{"formula": "In2S5", "sg": "C2/m, No. 12", "xc": "r2SCAN+rVV10", "energy barrier for interlayer sliding [meV/Å^2]": 4.07, "interlayer sliding barrier (at the harder gap if there are two) [meV/Å^2]": 4.07}
{"formula": "Ag2GeO3 (silver metagermanate)", "sg": "P2_12_12_1, No. 19", "experiment": "Ag2GeO3 (phase not stated): band gap = 1.8 eV", "xc": "DFT (r2SCAN)", "calculated electronic band gap [eV]": 0.4}
{"formula": "InGeTe3", "sg": "P-31m", "xc": "hybrid DFT (HSE06)", "calculated E_g^dir [eV]": 1.12}
{"formula": "O16P3VZn6", "sg": "P1, No. 1", "case": "Os(V) defect", "xc": "the study of a defect (r2SCAN, along one configuration coordinate)", "full width at half-maximum (FWHM) of the defect-related PL band at room temperature [eV]": 0.75, "Huang-Rhys factor of the defect": 41.8}